Calculated properties

crystal	space group	functional	result
As3Ba2InPt4	P-4m2, no. 115	DFT-r2SCAN	D(EF) 0.58 per eV per atom
BaCu4O17P4Ti	P4212, no. 90	r2SCAN+U	net magnetic moment μ 0.0 μB/atom
Cl8Cs2Hg2Pd	C2/m, no. 12	r2SCAN+rVV10	shortest Pd–Cl bond length 2.31 angstrom; shortest Hg–Cl bond length 2.34 angstrom; shortest Cs–Cl bond length 3.44 angstrom
C5H5CuN4	Pca21, no. 29	r2SCAN+rVV10	Bader volume averaged over Cu sites 13.0 Å³; Bader volume averaged over C sites 10.1 Å³; Bader volume averaged over N sites 15.8 Å³; Bader volume averaged over H sites 4.9 Å³
AgAuCaIn	F-43m, no. 216	DFT-r2SCAN	bulk elastic modulus 68 GPa
Ge2LaZn2	P4/nmm, no. 129	DFT-r2SCAN	ΔEf -0.5 eV atom⁻¹
Sc(OH)I2·5H2O	P-1, no. 2	r2SCAN+rVV10	single-crystal elastic constant C11 21.1 GPa; single-crystal elastic constant C12 11.9 GPa; single-crystal elastic constant C13 18.5 GPa; single-crystal elastic constant C22 33.4 GPa; single-crystal elastic constant C23 16.8 GPa; single-crystal elastic constant C33 34.3 GPa
AmB4O8	C2/c, no. 15	DFT-HSE06	calculated minimum direct energy gap 1.86 eV
La3Rh2	R-3c, no. 167	DFT-r2SCAN	per-atom electron population of the occupied La(5d) states 2.0; occupied La 5d band centre relative to EF -2.02 eV; per-atom electron population of the occupied La(4f) states 0.2; occupied La 4f band centre relative to EF -2.12 eV; per-atom electron population of the occupied Rh(4d) states 8.3; occupied Rh 4d band centre relative to EF -2.62 eV
CdO12Pu3Rb2	P1, no. 1	DFT-r2SCAN	VB effective density of states at 300 K 6.7e+20 cm⁻³; energy offset ΔE to the next same-spin valence band 0.58 eV; energy distance to the opposite-spin VBM 0.74 eV
AsCCuNa2O7	P21/m, no. 11	DFT-r2SCAN	average volume per atom 13 Å3/atom
InNF	C2/m	r2SCAN+rVV10	CBM effective mass 0.60 m₀
Ag2GaLa3	P-3m1, no. 164	DFT-r2SCAN	per-atom electron population of the occupied Ga(4s) states 1.3; occupied Ga 4s band centre relative to EF -5.87 eV; per-atom electron population of the occupied Ga(4p) states 2.2; occupied Ga 4p band centre relative to EF -1.27 eV
Cr7Se8	C2/m, no. 12	DFT-r2SCAN	free-carrier plasma energy without interband screening 1.87 eV; minimum principal-axis bare plasma energy ħω_p,min 1.63 eV; energy of the lowest plasmon mode 20.28 eV; solar-weighted absorptance of an optically thick sample 61 %; T_lum (film thickness 10 nm) 66 %; energy width ΔE of the hyperbolic window 0.00 eV
Fe5Ti6	Immm, no. 71	DFT-r2SCAN	D(EF) 0.40 per eV per atom
CoFe2O9Sr3	C2/m, no. 12	DFT-HSE06	max abs(m) in Fe atomic spheres 3.37 Bohr magnetons; max abs(m) in Co atomic spheres 2.70 Bohr magnetons; max abs(m) in O atomic spheres 0.22 Bohr magnetons
Mg3Pt2Ag	Cmmm	DFT-r2SCAN	free-carrier plasma frequency 6.71 eV; root-mean-square Fermi velocity 10.1 ×10⁵ m/s; λ × ρ0 11.7 ×10⁻¹⁶ Ω m²; smallest intraband plasma frequency 5.16 eV; plasma frequency along the direction where it is highest 7.54 eV; electrical resistivity times electron mean free path (ρ·λ) for transport along the best axis 9.49 ×10⁻¹⁶ Ω m²
AgMg6Pd2	P-3m1, no. 164	DFT-r2SCAN	interband imaginary permittivity ε″ at 0.5 eV 58; interband imaginary permittivity ε″ at 0.75 eV 18; interband imaginary permittivity ε″ at 1 eV 10; interband imaginary permittivity ε″ at 1.25 eV 6.4; interband imaginary permittivity ε″ at 1.5 eV 6.0; interband imaginary permittivity ε″ at 2 eV 13
Mg2CdZn2Se5	Imm2	r2SCAN+rVV10	single-crystal elastic constant C11 90.5 GPa; single-crystal elastic constant C12 30.8 GPa; single-crystal elastic constant C13 49.1 GPa; single-crystal elastic constant C22 90.9 GPa; single-crystal elastic constant C23 50.0 GPa; single-crystal elastic constant C33 75.9 GPa
Zr2Rh3Zn	P-3m1	DFT-r2SCAN	450 nm reflectance 45 %; 550 nm reflectance 41 %; 633 nm reflectance 43 %; 650 nm reflectance 44 %
KO12P4Sm	C2/c, no. 15	DFT-r2SCAN	single-crystal elastic constant C11 87.4 GPa; single-crystal elastic constant C12 1.0 GPa; single-crystal elastic constant C13 13.7 GPa; single-crystal elastic constant C22 59.1 GPa; single-crystal elastic constant C23 23.9 GPa; single-crystal elastic constant C33 96.5 GPa
MgPtSr	P4/nmm, no. 129	DFT-r2SCAN	interband imaginary permittivity ε″ at 3 eV 9.5; interband imaginary permittivity ε″ at 5 eV 3.5
AuGa3Y	I4mm, no. 107	DFT-r2SCAN	modulus of rigidity (G) 39.4 GPa; Young's modulus 104 GPa; Poisson ratio 0.32; density 8.60 g/cc; bulk modulus (K) 97.2 GPa; A^U 0.26
BaF6Sn	R-3, no. 148	DFT-r2SCAN	Vzz(Ba) 6.42 ×10²¹ V/m²; EFG asymmetry (Ba) 0.00; magnitude of e²qQ/h at the Ba site 36.6 MHz; maximum barium nuclear quadrupole resonance (NQR) frequency 18.3 MHz; Vzz(Sn) -4.90 ×10²¹ V/m²; EFG asymmetry (Sn) 0.00
Fe6AlGe	P4/mmm	DFT-r2SCAN	bulk elastic modulus 163 GPa
F4Ir	P212121, no. 19	DFT-r2SCAN	energy above the ground-state hull 19 meV/atom; cohesive energy 3.69 eV atom⁻¹; density 7.10 g/cc; heat of formation with spin-orbit effects included -1.596 eV atom⁻¹; spin-orbit-corrected cohesive energy E_coh 3.58 eV atom⁻¹
Ge3Rh4Y4	C2/c, no. 15	DFT-r2SCAN	Bader volume averaged over Y sites 15.4 Å³; Bader volume averaged over Rh sites 22.7 Å³; Bader volume averaged over Ge sites 19.9 Å³
O5PdSrY2	P4/mbm, no. 127	DFT-r2SCAN	per-atom electron population of the occupied Y(4d) states 1.2; centroid of the occupied Y 4d PDOS (E_VBM = 0) -3.21 eV; per-atom electron population of the occupied Pd(4d) states 8.5; centroid of the occupied Pd 4d PDOS (E_VBM = 0) -2.55 eV; per-atom electron population of the occupied O(2p) states 5.0; centroid of the occupied O 2p PDOS (E_VBM = 0) -2.78 eV
N8Na3Pa3U	R-3m, no. 166	DFT-r2SCAN	effective mass of conduction electrons within the a–b plane 18 m₀; me* along c 6.5 m₀
O7TaY3	P-1, no. 2	DFT-HSE06	calculated band-gap energy 5.2 eV
BaO14P4Sc2	P-1, no. 2	r2SCAN + spin-orbit coupling	valence-band spin splitting 0.00 meV; linear-in-k valence-band spin-splitting parameter 0.00 eV Å; spin-splitting energy ΔE (CB) 0.00 meV; SOC-induced spin-splitting parameter α (conduction band) 0.00 eV Å
Ag3Br2F6Pb	C2/m, no. 12	DFT-r2SCAN	D(EF) 0.38 per eV per atom